Calculated properties

According to r²SCAN, Lu4Te3S2O2 (C2) (remark: doubtful) has an electron band mass of 0.24 m0.
At the GGA-PBEsol level, Na2LiRhH6 (Fm-3m) shows an electron band mass of 0.68 m0.